compound & theory & remark & result \\
\hline
Cr3Si-type Mo3Al & r2SCAN & - & volume 15 Å³/atom \\
(AlN)_3(GaN)_1(AlN)_2(GaN)_1(AlN)_1 stack between GaN and Ti (ε = −2.4%, In in channel layer 2) & PBEsol & planes in order from the GaN & sheet density 14.8 10¹²/cm²; mean barrier height 1.37 eV; least buckling of a nitride plane 0.60 Å; depth of the electron gas 3.66 Å \\